First-principles data

Compound  Space group  Method  Calculated smallest direct gap [eV]
YAlBN3  P3m1  r2SCAN  2.357